Computed values

tetragonal ordered AgIn0.5Al0.5Se2 (space group I-4, No. 82) by PET-OMAD-S+D3(BJ) (machine-learned potential) -> formation energy -0.38 eV per atom